DFT results

Q: What does HSE06 + Boltzmann transport with a constant mean free path give for Ag2Sr3 (R-3, no. 148) (r2SCAN structure) (remark: the same calculation in r2SCAN missed its lab check)?
A: The ordinary Hall coefficient R0 at 295 K in a weak field parallel to a (negative for electron-like carriers) is -1.60 ×10⁻¹⁰ m³/C, the ordinary weak-field Hall coefficient at 295 K with the field along the c axis (negative for electron-like carriers) is -1.65 ×10⁻¹⁰ m³/C and the direction-averaged initial slope dρ_H/dB of the ordinary Hall resistivity at 295 K (negative if electron-like) is -1.62 ×10⁻¹⁰ m³/C.